Computed values

body-centered cubic Au(111) slab, 17.8 Å film
functional: PET-OMat-S (machine-learned potential)
E$_{surf}$: 0.90 J m-2
experimental value: Au (fcc, Fm-3m): mean surface energy 1.4 J/m² (solid surface tension)

arsenopyrite (FeAsS), (010) surface plane, 11.2 Å film
functional: MACE-MPA-0 (machine-learned potential)
E$_{surf}$: 1.06 J m-2

chalcopyrite AgGaS$_{2}$(110) slab, 4.1 Å film
functional: PBE
average nearest-neighbor distance: 2.302 angstrom
vertical distance between the film's topmost and bottommost nuclei: 3.145 angstrom
shortest nearest-neighbor distance: 2.248 angstrom

ordered Mg$_{0.5}$Zn$_{0.5}$O (P3m1), Cu replacing Mg, 1 in 9
functional: r2SCAN
length of lattice vector a: 3.261 angstrom
cell parameter along the c axis: 5.124 angstrom
mean dopant–neighbour distance over the 4 closest atoms: 1.981 angstrom
relative change in volume per atom: -0.071 %